Computed values

bcc indium was studied in PBEsol+SOC, where its density of states within about 0.4 eV of the Fermi level equals 0.500 states/eV per atom. Within HSE06, Zr5Ni2 (space group C2/c) is found to have a density of states within about 0.4 eV of the Fermi level of 0.772 states/eV per atom. Nb substituting for Sc in CaScTiPt2 (space group I-4m2) (1 in 5) was studied in PBEsol, where its density of states within about 0.4 eV of the Fermi level equals 0.723 states/eV per atom. Within r2SCAN, a neutral Ag-on-Al antisite (next to 8 Al and 4 Ti) in TiAgCuAl9 (space group P4mm) (24-atom cell) is found to have a density of states within about 0.4 eV of the Fermi level of 0.416 states/eV per atom.